DFT results

Within transition-state theory on r²SCAN+rVV10, H2 adsorbed on amorphous Si3N4 with 4.3 NH2 and 4.3 NH per nm², carrying the product of N-H* + Ru(acac)3 → N-Ru(acac)2* + Hacac (surface cell area 2.33 nm², p = 10 Pa) (remark: not checked against measurements; one patch of a glass that a learned potential made; the slab has a lower form) is found to have a log10 of the equilibrium fractional coverage by the intact molecule at 250 °C, ignoring reactions of -7.5.
Within transition-state theory on optB88-vdW//r²SCAN+rVV10, SiH2I2 adsorbed on a full inhibitor layer of (dimethylamino)trimethylsilane (bound by SiMe3(NMe2) + H* → SiC3H9* + C2H7N; 2.8 per nm²), less one molecule per cell, on amorphous SiO2 with 4.1 OH/nm² (surface cell area 1.45 nm², p = 10 Pa) (remark: not checked against measurements; one patch of a glass that a learned potential made; the slab has a lower form; with estimated vibrations) is found to have a log10 of the equilibrium fractional coverage by the intact molecule at 400 °C, ignoring reactions of -8.8.
Within transition-state theory on r²SCAN+rVV10, H2O adsorbed on a full inhibitor layer of isopropanol (bound by iPrOH + OH* → C3H7O* + H2O; 5.0 per nm²) on amorphous HfO2 with 6.7 OH/nm² (surface cell area 1.19 nm², p = 10 Pa) (remark: this method missed its lab check on layers' densities and losses; one patch of a glass that a learned potential made) is found to have a log10 of the equilibrium fractional coverage by the intact molecule at 250 °C, ignoring reactions of -5.0.
HfCl4 adsorbed on a full inhibitor layer of (dimethylamino)trimethylsilane (bound by SiMe3(NMe2) → SiC5H14N* + ½ H2; 2.2 per nm²) on clean (10-10) surface of ruthenium (surface cell area 0.92 nm², p = 10 Pa) was studied in transition-state theory on rev-vdW-DF2//r²SCAN+rVV10 (remark: not checked against measurements; it binds more strongly between the inhibitors; its electronic state is in doubt; r2SCAN+rVV10's magnetism here may be an artefact; with estimated vibrations), where its log10 of the equilibrium fractional coverage by the intact molecule at 250 °C, ignoring reactions equals -7.5.
Tetraisopropoxohafnium adsorbed on a full inhibitor layer of aniline (bound by aniline → C6H6N* + ½ H2; 2.7 per nm²), less one molecule per cell, on bare W(110) (1.48 nm² cell, gas at 10 Pa) was studied in transition-state theory on optB88-vdW//r²SCAN+rVV10 (remark: not checked against measurements; with estimated vibrations), where its log10 of the equilibrium fractional coverage by the intact molecule at 250 °C, ignoring reactions equals -4.8.
Mo(CO)6 adsorbed on a full inhibitor layer of 2,2,6,6-tetramethyl-3,5-heptanedione (enol) (bound by Hthd → C11H19O2* + ½ H2; 1.7 per nm²) on clean TiN(100) (surface cell area 1.78 nm², p = 10 Pa) was studied in transition-state theory on r²SCAN+rVV10 (remark: not checked against measurements; its electronic state is in doubt; with estimated vibrations), where its log10 of the equilibrium fractional coverage by the intact molecule at 250 °C, ignoring reactions equals -8.5.
MoO2Cl2 adsorbed on a full inhibitor layer of butanethiol (bound by BuSH + NH2* → C4H9S* + NH3; 3.4 per nm²), less one molecule per cell, on Si(100)-(2×1):NH2,H (one pair per dimer, NH2 confined to one side of the dimer row) (surface cell area 1.18 nm², p = 10 Pa) was studied in transition-state theory on rev-vdW-DF2//r²SCAN+rVV10 (remark: not checked against measurements; with estimated vibrations), where its log10 of the equilibrium fractional coverage by the intact molecule at 400 °C, ignoring reactions equals -4.5.
Within transition-state theory on rev-vdW-DF2//r²SCAN+rVV10, MoO2Br2 adsorbed on bare cubic TaN(100), distorted (1.54 nm² cell, gas at 10 Pa) (remark: not checked against measurements; its electronic state is in doubt; the ideal slab's distortion is peculiar to this cell) is found to have a log10 of the equilibrium fractional coverage by the intact molecule at 250 °C, ignoring reactions of 0.0.
Tetrakis(dimethylamido)molybdenum adsorbed on amorphous WO3 slab with a surface OH density of 4.1 per nm², modeling the native oxide on tungsten (surface cell area 1.46 nm², p = 10 Pa) was studied in transition-state theory on rev-vdW-DF2//r²SCAN+rVV10 (remark: not checked against measurements; one patch of a glass that a learned potential made), where its log10 of the equilibrium fractional coverage by the intact molecule at 250 °C, ignoring reactions equals -1.2.
(cyclopentadienyl)tris(dimethylamido)hafnium adsorbed on O-precovered Mo(110) (θ = 0.5 ML, threefold hollows, 2×1 structure) (surface cell area 1.12 nm², p = 10 Pa) was studied in transition-state theory on r²SCAN+rVV10 (remark: not checked against measurements; crowded by its periodic images), where its log10 of the equilibrium fractional coverage by the intact molecule at 250 °C, ignoring reactions equals -1.5.
MoO2Cl2 adsorbed on a full inhibitor layer of butanethiol (bound by BuSH → C4H9S* + ½ H2; 5.6 per nm²) on bare Cu(110) (1.08 nm² cell, gas at 10 Pa) was studied in transition-state theory on optB88-vdW//r²SCAN+rVV10 (remark: not checked against measurements; with estimated vibrations), where its log10 of the equilibrium fractional coverage by the intact molecule at 400 °C, ignoring reactions equals -9.6.
Bis(cyclopentadienyl)cobalt adsorbed on a full inhibitor layer of butanethiol (bound by BuSH → C4H9S* + ½ H2; 6.1 per nm²) on clean (0001) surface of cobalt (surface cell area 1.47 nm², p = 10 Pa) was studied in transition-state theory on rev-vdW-DF2//r²SCAN+rVV10 (remark: not checked against measurements; its electronic state is in doubt; with estimated vibrations), where its log10 of the equilibrium fractional coverage by the intact molecule at 250 °C, ignoring reactions equals -10.4.
Within transition-state theory on rev-vdW-DF2//r²SCAN+rVV10, WOCl4 adsorbed on a full inhibitor layer of (dimethylamino)trimethylsilane (bound by SiMe3(NMe2) + H* → SiC3H9* + C2H7N; 2.7 per nm²), less one molecule per cell, on amorphous Al2O3 with 7.2 OH/nm² (surface cell area 1.11 nm², p = 10 Pa) (remark: not checked against measurements; one patch of a glass that a learned potential made; the adsorbed precursor has a lower state, perhaps behind a barrier; the slab has a lower form; with estimated vibrations) is found to have a log10 of the equilibrium fractional coverage by the intact molecule at 400 °C, ignoring reactions of -5.4.